Calculated properties

PET-MAD-S 1.6 (machine-learned potential) predicts that CsRbMg2Sb2 in P4mm has an elastic stiffness coefficient c44 of 9.92 GPa, a ν (Hill average) of 0.227, a polycrystalline P-wave velocity of 3.077 km s⁻¹, a speed of sound (shear waves, polycrystal) of 1.829 km s⁻¹ and a Debye temperature (elastic) of 183.9 K.

r2SCAN meta-GGA gives LaCoSb2 in P4/nmm (remark: without LO-TO splitting) a highest-frequency Γ mode without LO–TO splitting of 225 cm-1.

TASK predicts that CaB2HfO6 in R-3c has a calculated band gap of 6.69 eV.

r2SCAN meta-GGA predicts that SrCaAl in P4/nmm (in the SrCaZn lattice) has a nearest-neighbor distance averaged over all atoms of 3.263 Å and an average distance from the Al site to its 9 nearest neighbors of 3.427 Å.

HSE06 hybrid DFT predicts that CsAuSe in Cmcm has a calculated minimum direct band gap of 2.797 eV.

r2SCAN meta-GGA gives MgScPtRh in F-43m an average Fermi velocity of 4.172 10⁵ m/s, a GH of 42.51 GPa, a Young's modulus (Voigt–Reuss–Hill average) of 116.1 GPa, an elastic stiffness coefficient c11 of 169.3 GPa, an elastic stiffness coefficient c12 of 131.5 GPa and an elastic stiffness coefficient c44 of 72.44 GPa.

r2SCAN meta-GGA gives Mg3Ag2Zn in Cmmm a D(E) averaged from about 0.2 eV below to about 0.2 eV above EF of 0.259 states/eV per atom, a ħω_p (directional average) of 7.846 eV and a direction-averaged resistivity scaling figure of merit (ρ0λ) of 10.30 10⁻¹⁶ Ω m².

BEEF-vdW predicts that C4Nb5Mo3 in Cm has a ΔHf of -0.39 eV/atom.

DFT (PBEsol) gives Cu2CdGeSSe3 in Cm (at 1 GPa) (remark: without LO-TO splitting) a highest-frequency Γ mode without LO–TO splitting of 341 cm-1.

BLYP gives VW3 in P4/mmm a volume of 16.0 Å³ per atom.

HSE06 hybrid DFT predicts that Hg3Mg2Zn2Se7 in P1 has a volume of 26.6 Å³ per atom.

HSE06 hybrid DFT predicts that WC-type TaN ((10-10) biaxial strain, ε = -1.5%) has a lowest optical-branch frequency at the BZ center (negative for an imaginary mode) of 555.0 cm-1.

GW (G0W0@PBE) gives MgHgS2 in P-4m2 a calculated minimum direct band gap of 2.036 eV.

PET-OMat-S (machine-learned potential) predicts that LuCoZn in Imma (on the lattice of ScCoZn) has a lowest optical-branch frequency at the BZ center (negative for an imaginary mode) of 61.36 cm-1.

rev-vdW-DF2 predicts that MgLaPt2Al2 in P-3m1 has a volume of 19.9 Å³ per atom.

vdW-DF-C09 predicts that Na2NiZnO4 in P2/m has a D(E) averaged from about 0.2 eV below to about 0.2 eV above EF of 0.325 states/eV per atom.